Computed values

HISS predicts that a Zn_Ga^{×} center (site 1 of 5) in Ca2ZnGa7 (P-4m2, no. 115) (30 atoms per supercell) has a mean density of states in a window of roughly ±0.4 eV centred on E_F of 0.194 states/eV per atom.

r²SCAN gives a Xe_i^{×} center in LaRu (P6_3/mmc, no. 194) (relative to the pure elements, supercell of 32 atoms) (remark: doubtful) a formation energy of 6.10 eV.

DFT-LDA predicts that the (100) surface of NiAuSn3 (P21/c) (13.1 Å film) (remark: doubtful) has a mean density of states in a window of roughly ±0.2 eV centred on E_F of 0.448 states/eV per atom.

MACE-MPA-0 (machine-learned potential) gives the (100) surface of Ni3Si (I4/mmm) (3.5 Å film) a γ_surf of 2.21 J/m².

WC predicts that La3Ni2N3P2 (I4/mmm, no. 139) (remark: doubtful: it includes the strain energy of another functional's geometry) has a heat of formation of -1.42 eV/atom.

GGA-PBEsol predicts that the (001) surface of Fe2GeO5 (Cmcm) (9.4 Å film) has a γ_surf of 0.58 J/m².

GGA-PBEsol predicts that a C_N center (site 1 of 7) in Zr2Ti2Cr3N7 (R3m, no. 160) (doped with 4.76% carbon) has a mean density of states in a window of roughly ±0.4 eV centred on E_F of 0.445 states/eV per atom, an electron spin polarization in an energy window around E_F of 16.08 %, a total spin magnetic moment of the cell of 19.4 μ_B and a largest local magnetic moment (spin contribution) of 2.171 μ_B.

GGA-PBEsol predicts that the (101) surface of Ba2Zn (I4/mcm) (13.7 Å film) has a mean density of states in a window of roughly ±0.2 eV centred on E_F of 1.289 states/eV per atom.

DFT-LDA gives Bi substituting for Sn in Cu2CdSnS2Se2 (Fmm2) (1 in 4) (remark: doubtful) a total spin magnetic moment of the cell of 0.000 μ_B and a largest local magnetic moment (spin contribution) of 0.000 μ_B.

HSE gives the (10-10) surface plane of Cs2InBiI6 (R-3, no. 148) (7.7 Å thick film) an E_vac − E_VBM of 5.89 eV.

HSE gives IrPtGe2 (P21/m) a computed band-gap energy of 0.00 eV.

HSE06+D3(BJ) gives a sheet of ZrV2SnSe8 (C2) (1 layer) a largest local magnetic moment (spin contribution) of 1.392 μ_B.

PET-OMat-S (machine-learned potential) predicts that HfFe4Ge6 (I-42m, no. 121) has a heat of formation of -0.20 eV/atom.

DFT-LDA gives ScCu6O8 (Fm-3m, no. 225) a mean density of states in a window of roughly ±0.4 eV centred on E_F of 0.421 states/eV per atom.

r²SCAN predicts that a Pt_Ir center (site 2 of 2) in SrIr2P2 (P3_2, no. 145) (1/18 substitution) has an a of 6.756 Å, a lattice parameter c of 7.111 Å, an average distance from the dopant site to its 4 nearest neighbors of 2.352 Å and a relative change in mean atomic volume of 0.540 %.

AM05 predicts that Ga2AlP3 (Cm, no. 8) has a computed width of the largest electronic gap close to E_F of 1.565 eV and a computed energy of the lowest unoccupied state relative to the highest occupied state of 1.565 eV.

r²SCAN+D4 predicts that the (11-20) surface plane of ordered Cd0.2Hg0.2Zn0.6Te (R3m, no. 160) (6.6 Å thick film) has an E_vac − E_VBM of 5.38 eV.

HSE predicts that In3Ga3P4Sb2 (Cm, no. 8) has a computed band-gap energy of 0.70 eV.

HSEsol predicts that the (10-10) surface plane of Ti6CuGa2 (P-62m, no. 189) (12.6 Å thick film) (remark: doubtful: it includes the strain energy of another functional's geometry) has a γ_surf of 2.41 J/m².

PET-OMat-S+D3(BJ) (machine-learned potential) gives an As_Sb^{×} center in ordered InP0.25As0.25Sb0.5 (I-42m, no. 121) (relative to the pure elements, supercell of 32 atoms) a formation energy of -0.30 eV.

GGA-PBEsol predicts that PdFeCu3Ni2 (P1, no. 1) has a heat of formation of 0.02 eV/atom.

r²SCAN predicts that a neutral Ti vacancy in TiNb3C2N2 (R3m) (32-atom cell) has an average outward displacement of the defect's nearest neighbors of 0.085 Å and a maximum host-atom displacement of 0.123 Å.

HSE gives a (010)-oriented film of Zr2O (thickness ≈ 8 Å, Sn substituted for the outermost Zr) a mean density of states in a window of roughly ±0.2 eV centred on E_F of 0.316 states/eV per atom.

MACE-MPA-0 (machine-learned potential) predicts that MgMnRhPt (F-43m) has a heat of formation of -0.52 eV/atom.